DFT results

We ran MS0 on CsKIn<sub>2</sub>Cl<sub>6</sub> (R3) (remark: doubtful: the cell and its end members may not have kept one structure) and found that its ΔE<sub>mix</sub> vs. R3 KInCl<sub>3</sub> and R3 CsInCl<sub>3</sub> is 6.325 meV per atom.